Simulation summary

According to DFT (LDA), a (112̄0)-oriented surface of BiKSeTe (space group R3m, No. 160) (10.9 Å thick) (remark: doubtful: it includes the strain energy of another functional's geometry) has a surface energy per unit area of 0.49 J/m^2.
According to DFT (r2SCAN), a (112̄0)-oriented surface of LaO₃Sc (space group P6̄m2, No. 187) (8.9 Å thick) has a surface energy per unit area of 1.76 J/m^2.
According to DFT (PBEsol), a (112̄0)-oriented surface of CaIn₂LaRh₄ (space group P6̄m2, No. 187) (6.8 Å thick) has a surface energy per unit area of 1.24 J/m^2.
According to hybrid DFT (HSE06), the (11-20) surface of In5N2PAs2 (space group R3m) (3.9 Å film) (remark: doubtful: it includes the strain energy of another functional's geometry) has a surface energy per unit area of 0.29 J/m^2.
At the SevenNet-l3i5 (machine-learned potential) level, the (11-20) surface of La2Au6Al (space group P-3m1) (12.5 Å film) shows a surface energy per unit area of 0.71 J/m^2.
At the DFT (r2SCAN) level, a (010)-oriented surface of AgGeP₃Si (space group Cm, No. 8) (5.6 Å thick) shows a surface energy per unit area of 0.74 J/m^2.
According to DFT (r2SCAN), a (100)-oriented surface of BaClO₂Sb (space group Cmcm, No. 63) (8.7 Å thick) has a surface energy per unit area of 0.76 J/m^2.
At the DFT (PBEsol) level, a (100)-oriented surface of Al₄Ni₃Ti (space group I4/mmm, No. 139) (9.7 Å thick) shows a surface energy per unit area of 1.89 J/m^2.